Calculated properties

| crystal | space group | functional | remark | formation energy per atom [eV/atom] |
|---|---|---|---|---|
| Sc2Ge2S7 | #12 | LAK | doubtful: it includes the strain energy of another functional's geometry | -1.1 |
| CaAg6Ga2 | #123 | MACE-MPA-0 (machine-learned potential) | doubtful: it relaxed to a cell whose proportions differ from the given one's by over 8% | -0.2 |
| La4Ni8AgHgSb6 | #121 | DFT (PBEsol) | - | -0.7 |
| In3CuO | #127 | DFT (r2SCAN) | - | -0.2 |
| Ag2Se3 | #71 | hybrid DFT (HSE06) | - | 0.1 |
| C10Cl8 | P21/c | DFT (LDA) | doubtful: it includes the strain energy of another functional's geometry | -0.1 |
| Ag2V2TiSe6 | #162 | DFT (PBEsol) | - | -0.6 |
| SrFeSn2Ge | #107 | r²SCAN+rVV10 | - | -0.2 |
| Ta4Ru5Ag | #12 | PET-MAD-S 1.6 (machine-learned potential) | - | -0.2 |
| Tl3SbBr6 | #225 | PET-OMat-S (machine-learned potential) | - | -0.8 |
| BaNaSeF | #129 | hybrid DFT (HSE06) | doubtful: it includes the strain energy of another functional's geometry | -2.5 |
| BaAsO3 | #225 | DFT (PBEsol) | - | -1.9 |